compound	space group	system	theory	remark	result
(112)-oriented Mo2Mg4O9 surface	C2/c	-	r²SCAN+U	-	E_ads(H2O) on a metal or metalloid ion -1.22 eV; E_ads(CO) on a metal or metalloid ion -0.43 eV; relative energy of adsorption ΔEad(CO) − ΔEad(H2O) at a surface metal or metalloid ion 0.79 eV
(100)-oriented CuPt2Zr surface	Pmmn	-	DFT (r2SCAN)	on (100), O next to Zr, H to Pt and Zr	r²SCAN barrier height ΔE‡ for dissociating adsorbed H2O 0.41 eV; TS energy for H2O bond scission calculated with the r2SCAN meta-GGA -0.624 eV
(110)-oriented GaIrNb6 surface	Pm-3	-	DFT (r2SCAN)	-	surface formation energy 2.70 J/m²
BiLa3O6	I2_13	-	DFT (r2SCAN)	-	ρ_calc 6.60 g/cm³; E_hull (compound itself excluded from the hull) 46 meV per atom; crystal binding energy relative to isolated atoms 6.16 eV per atom
SrBiO5N	Cm	-	DFT (r2SCAN)	-	ρ_calc 5.41 g/cm³; E_hull (compound itself excluded from the hull) -28 meV per atom; crystal binding energy relative to isolated atoms 4.38 eV per atom
RuNiYSi2	I-4m2	-	DFT (r2SCAN)	-	bulk modulus B 156 GPa
Ag2BaGeS4	I-42m	Ag vacancy (V_Ag)	a hydrogen-like model (on r²SCAN's band mass)	a hydrogen-like estimate	acceptor charge transition level referenced to the VBM 0.07 eV; deepest defect level measured from the nearest band edge 0.07 eV
(111)-oriented Pd3Mo2 surface	C2/m	-	DFT (r2SCAN)	-	surface formation energy 1.78 J/m²
RuReTi2	Fm-3m	-	DFT (r2SCAN)	-	E_f -0.62 eV per atom
Ni12BaB6	R-3m	-	DFT (LDA)	-	E_f -0.38 eV per atom
PbCs2O3	Cmcm	-	DFT (r2SCAN)	-	G 13 GPa; Young's modulus (Y) 34 GPa
α-VSr2O4	-	u: 4.7, j: 0.48, bands: r2scan, kelvin: 600	r²SCAN+DMFT on the frontier bands at 600 K with U = 4.7 eV and J = 0.48 eV	-	instantaneous on-site magnetic moment along a single axis from dynamical mean-field theory applied to the frontier bands 1 Bohr magnetons
NiFe4	R-3m	-	r²SCAN+rVV10	-	E_f -0.04 eV per atom
Zn4Ni15Mn	P4/mmm	-	DFT (r2SCAN)	-	bulk modulus B 191 GPa
Cd7Be8SnO16	I-4	-	G0W0 from r²SCAN, before the exciton	-	theoretical G0W0 band gap without excitonic effects 1.56 eV
(110)-oriented CdEu3O surface	Pm-3m	-	DFT (r2SCAN)	-	surface formation energy 0.73 J/m²
ZrGaGe	Cmcm	(131) surface, slab: large	RPBE	-	adsorption energy of atomic oxygen at the GGA-RPBE level -1.14 eV
η-Ni3Mo3C	-	-	revTPSS	-	V/N 11.7 Å³/atom
Ag18FeN6Se5O18	P3	-	DFT (r2SCAN)	-	ρ_calc 6.51 g/cm³; E_hull (compound itself excluded from the hull) 345 meV per atom; crystal binding energy relative to isolated atoms 3.21 eV per atom
(001)-oriented TaGe2 surface	Pnma	-	DFT (r2SCAN)	-	E_vac − EF 4.45 eV
Ag2GeS3	P21/c	-	a fit to the RPA's screening (on r²SCAN's bands)	-	range-separation parameter μ 1.26 Å⁻¹
(100)-oriented Co2W4C surface	Fd-3m	-	DFT (r2SCAN)	-	surface formation energy 3.71 J/m²
Mg4Al3Ru(HPO4)4(PO4)4·8H2O	P1	-	DFT (r2SCAN)	-	E_f -2.02 eV per atom
BaGa2O3S	Imm2	-	DFT (r2SCAN)	-	bulk modulus B 70 GPa